a-InGaZnO4 (low density, 5.24 g/cc), Ga atom (bonded to 4 O; 3.78 Å from the defect) at an O vacancy holding one H (charge -1; as H on metal; the missing O was bonded to 1 In, 2 Ga and 1 Zn; nearest metals Zn at 1.6 Å, In at 2.0 Å, Ga at 2.3 Å, In at 3.2 Å and Ga at 3.4 Å) by r²SCAN (remark: not checked against measurements; a learned potential made the glass; it may ionize in a larger cell; metals trap two of the electrons, and in HSE06 such forms are almost never as stable as charge +1; without the cell's charged background, about 0.2 eV higher per unit of positive charge; with the core hole its sign may differ) => initial-state Ga 1s core-level shift (CLS) from the mean Ga binding energy in the defect-free film -0.03 eV, initial-state contribution to the Ga 1s binding energy shift, referenced to the same atom with no defect present -0.01 eV